Computed values

When MgPu2Cl6 (C2/m, #12) is calculated with r²SCAN+rVV10, the theoretical min. direct gap is 0.13 eV and the theoretical electronic band gap Eg with SOC included is 0.00 eV.
When SrMo2O4(AsO4)2 (P2_1/c, #14) is calculated with HSE06, the theoretical min. direct gap is 4.43 eV and the theoretical electronic band gap Eg with SOC included is 4.34 eV.
We ran GW (G₀W₀@r²SCAN) on ZnGeAsP (I2_12_12_1, #24) and found that its theoretical min. direct gap is 1.68 eV, its Z factor at the valence band edge is 0.77, its quasiparticle renormalization factor Z at the CBM is 0.78, its theoretical electronic band gap Eg with SOC included is 1.63 eV and its theoretical min. direct gap (incl. SOC) is 1.63 eV.
When C11H17Br2N3Zn (P-1, #2) is calculated with HSE06, the theoretical min. direct gap is 3.59 eV and the theoretical electronic band gap Eg with SOC included is 3.50 eV.